Q: What does HSE06 hybrid DFT give for a (110) surface slab of Ba<sub>5</sub>GaMg<sub>4</sub> (t<sub>film</sub> ≈ 9 Å, surface ∥ parent {110}_cubic, outermost Ga → Al)?
A: The workfunction is 2.56 eV.

Q: What does r2SCAN meta-GGA give for the (110) surface of Sc3BiTe2 (I4/mmm) (5.8 Å film)?
A: The workfunction is 3.74 eV.

Q: What does optB88-vdW give for a (001) slab of Co<sub>2</sub>IrW (Cmcm) (t<sub>film</sub> = 8.3 Å)?
A: The workfunction is 4.98 eV.

Q: What does HSE06 hybrid DFT give for a (11-20) surface slab of CoCu<sub>3</sub>Ni (about 7 Å thick, with iridium in place of the outermost cobalt) (remark: doubtful)?
A: The workfunction is 4.37 eV.

Task: estimate the mBEEF result for a (110) surface slab of InTa<sub>3</sub> (about 7 Å thick, with lead in place of the outermost indium).
Answer: workfunction 4.61 eV

Task: estimate the r2SCAN meta-GGA result for a (010) slab of GeInLa<sub>2</sub> (Amm2) (t<sub>film</sub> = 9.2 Å).
Answer: workfunction 3.07 eV

Task: estimate the r2SCAN meta-GGA result for a (101) slab of B<sub>2</sub>Nb<sub>3</sub> (P4/mbm) (t<sub>film</sub> = 5.8 Å).
Answer: workfunction 3.68 eV
When B2Nb3 (P4/mbm) is measured, the work function is 3.37 eV (298 K).

Task: estimate the SOGGA result for the (100) surface of BaAuAl2Ge (I4mm) (13.3 Å film).
Answer: workfunction 3.44 eV

Q: What does HSE06 hybrid DFT give for a (101) slab of LaNi<sub>4</sub>Zn<sub>2</sub> (I4/mmm) (t<sub>film</sub> = 11.7 Å)?
A: The workfunction is 4.37 eV.

Task: estimate the DFT (PBEsol) result for a (100) slab of AgBaMg<sub>2</sub>Si (I4mm) (t<sub>film</sub> = 9.1 Å).
Answer: workfunction 3.16 eV

Task: estimate the HSE06 hybrid DFT result for the (110) surface of Mg4La5Al (P4/mmm) (10.9 Å film).
Answer: workfunction 3.09 eV

Q: What does MS1 give for a (10-11) surface slab of MgB<sub>2</sub> (magnesium diboride) (about 11 Å thick, with gold in place of the outermost magnesium)?
A: The workfunction is 4.45 eV.

Q: What does r²SCAN-L give for the (100) surface of VO (P4/nmm) (9.8 Å film)?
A: The workfunction is 3.21 eV.

Task: estimate the DFT-LDA result for the (010) surface of NbRh (P21/m) (13.6 Å film).
Answer: workfunction 4.82 eV

Task: estimate the rev-vdW-DF2 result for a (110) slab of PtRh (I4<sub>1</sub>/amd) (t<sub>film</sub> = 8.2 Å).
Answer: workfunction 5.28 eV

Task: estimate the DFT-LDA result for a (100) film of SrScIn (about 7 Å thick (on the ordered crystal's own axes), with Al for the outermost In).
Answer: workfunction 3.35 eV